DFT results

CdTe in Fm-3m, on the lattice of YbTe by GGA-PBE → density of states within about 0.2 eV of the Fermi energy 0.484 states/eV per atom, ⟨vF⟩ 4.743 10⁵ m/s
lead silicide PbSi7 in R3m by LAK → density of states within about 0.2 eV of the Fermi energy 0.102 states/eV per atom